Computed values

Formula & Space group & Method & Remark & ΔE_mix vs. P-3m1 KTlAu2Te2 and P-3m1 RbTlAu2Te2 [meV per atom] \\
\hline
RbKTl2Au4Te4 & C2/m, monoclinic & HSE06 & doubtful: it includes the strain energy of another functional's geometry & 1.338 \\